Simulation summary

PBEsol on rescaled r2SCAN geometries predicts that S trapped at a vacancy of Cu in CuAl2 (I4/mcm) (remark: not checked against measurements) has a log10 of the vacancy-to-host-atom ratio at which half of the sulfur is trapped at 100 °C of -9.7, a log10 of the vacancy-to-host-atom ratio at which half of the sulfur is trapped at 400 °C of -6.1 and a log10 of the vacancy-to-host-atom ratio at which half of the sulfur is trapped at 800 °C of -4.5.

r2SCAN+rVV10 on rescaled r2SCAN geometries gives S trapped at a vacancy of Al in Al3Sc (Pm-3m) (remark: not checked against measurements) a log10 of the vacancy-to-host-atom ratio at which half of the sulfur is trapped at 100 °C of -41.4, a log10 of the vacancy-to-host-atom ratio at which half of the sulfur is trapped at 400 °C of -23.1 and a log10 of the vacancy-to-host-atom ratio at which half of the sulfur is trapped at 800 °C of -14.6.